With PBE0, we obtain for neutral interstitial arsenic (As(i)) in WZ AlAs (48-atom host supercell) a calculated gap between filled and empty levels of 1.488 eV, a net spin moment of the cell of 1 μB and a largest spin moment on one atom of 0.166 μB.
Calculations on LiMg6GaO8 (space group P4/mmm, #123) with HSE06@PBE yield a calculated widest gap near the Fermi level of 4.098 eV and a calculated gap between filled and empty levels of 4.098 eV.
With DFT-PBE, we obtain for the (11-20) face of InScO3 (space group R3c, #161) (film 8.2 angstroms in thickness) a surface energy of 1.2 J/m2.
Calculations on the (10-11) surface of PdNi (space group R-3m) (4.6 Å film) with DFT (r2SCAN) yield a density of states within about 0.2 eV of the Fermi level of 0.988 states/eV per atom, a spin polarisation near the Fermi level of -61.60 % and a largest spin moment on one atom of 1.068 μB.
With DFT-PBE, we obtain for the (11-20) face of SrMn2As2 (space group P-3m1, #164) (film 5.9 angstroms in thickness) (remark: not the ground state) a magnetic moment of 1.1 μB/atom.
With DFT (LDA), we obtain for the (110) surface of cubic Cs3AlF6 (space group Fm-3m) (13.0 Å film) (remark: doubtful: it includes the strain energy of another functional's geometry) a surface energy of 0.3 J/m2.
With DFT (LDA), we obtain for the (010) face of sinoite (Si2N2O) (film 8.2 angstroms in thickness) an ionization potential of 6.8 eV.
Calculations on Zn3Tl3AlGa2O12 (space group Cm, #8) with MACE-MPA-0+D3(BJ) (machine-learned potential) yield a volume of 12 Å³/atom.
With DFT-PBEsol, we obtain for the (100) face of In2Al2S5O (space group C2, #5) (film 13.6 angstroms in thickness) a mean distance to the nearest neighbour of 2.216 Å, a distance between the film's outermost nuclei of 12.21 Å and a shortest distance between two atoms of 1.898 Å.
With DFT (r2SCAN), we obtain for indium replacing tin (In(Sn)) in Sn2GeSiO8 (space group Cmmm, #65) (substituted fraction x = 1/4) a lattice constant a of 6.380 Å, a lattice constant b of 6.543 Å, a lattice constant c of 6.006 Å, a mean distance from the doped site to its 6 nearest neighbours of 2.108 Å and a change in volume per atom of 1.525 %.
With DFT-PBEsol, we obtain for the (110) face of B3 BeTe (film 17.8 angstroms in thickness) a calculated band gap of 1.4 eV. As measured, bulk BeTe (F-43m) has a band gap of 2.8 eV.
Calculations on the (110) face of NbMoCr2N2 (space group P4mm, #99) (film 6.4 angstroms in thickness) with DFT-PBEsol (remark: doubtful) yield a density of states within about 0.2 eV of the Fermi level of 0.803 states/eV per atom.
With PBE0@PBE, we obtain for the (11-20) face of Ga2AlN3 (space group P3m1, #156) (film 7.9 angstroms in thickness) an ionization potential of 6.9 eV.
With HSE03, we obtain for lanthanum replacing yttrium (La(Y)) in YTaO4 (space group P2_1, #4) (substituted fraction x = 1/4) a calculated widest gap near the Fermi level of 4.168 eV and a calculated gap between filled and empty levels of 4.168 eV. As measured, undoped YTaO4 (phase not stated) has an optical gap of 5.1 eV (absorbance spectrum).
With rSCAN, we obtain for AlIn3 (space group Pm-3m, #221) (remark: doubtful: the cell and its end members may not have kept one structure) an energy of mixing from Al and In in the Fm-3m structure of 140.5 meV/atom.
With DFT (LDA), we obtain for a 2D form of CdPb3O4 (space group P4mm, #99) (thickness of 2 layers) a hole mass (harmonic mean over directions) of 0.639 m_e.
Calculations on thortveitite (Sc2Si2O7) (space group C2/m, #12) with DFT-PBEsol yield a calculated widest gap near the Fermi level of 4.238 eV and a calculated gap between filled and empty levels of 4.238 eV.
Calculations on the (001) surface of rock-salt ZnO (space group Fm-3m) (10.8 Å film) with PET-OMAD-S (machine-learned potential) yield a surface energy of 0.7 J/m2.
With PBE+D3(BJ), we obtain for In substituting for Nb in NbMoS4 (space group P-6m2) (1 in 4) a substitution energy of 4.3 eV.
Calculations on the (100) face of ferroelectric orthorhombic ZrO2 (film 7.9 angstroms in thickness) with DFT-PBE (remark: doubtful: it includes the strain energy of another functional's geometry) yield a surface energy of 1.1 J/m2. In the lab, ZrO2 (monoclinic, P21/c) shows a mean surface energy of 2.9 J/m² (surface enthalpy, hydrated surface, averaged over facets, calorimetry on nanoparticles).
With DFT-PBE, we obtain for the (010) face of Ga4PAs2Sb (space group Cm, #8) (film 10.3 angstroms in thickness) a mean distance to the nearest neighbour of 2.448 Å, a distance between the film's outermost nuclei of 9.167 Å and a shortest distance between two atoms of 2.345 Å.
Calculations on the neutral fluorine interstitial (F(i)) in MgO (32-atom host supercell) with DFT-PBEsol yield a net spin moment of the cell of 1 μB and a largest spin moment on one atom of 0.556 μB.
With PBEsol+D3, we obtain for Li2BaMgAs2O8 (space group P-3, #147) a formation energy of -2.1 eV/atom.
With DFT-PBE, we obtain for a thin (001)-oriented layer of Ti2Ag (roughly 12 Å in thickness, outermost Ti sites occupied by Zr) a calculated band gap of 0.0 eV.